Cd$_6$SeS$_5$ in Cm by optB88-vdW (remark: doubtful: it includes the strain energy of another functional's geometry) => energy of mixing from CdSe and CdS in the F-43m structure 2.537 meV/atom
Cd$_3$SeS$_2$ in Imm2 by optB88-vdW (remark: doubtful: it includes the strain energy of another functional's geometry) => energy of mixing from CdSe and CdS in the F-43m structure 3.324 meV/atom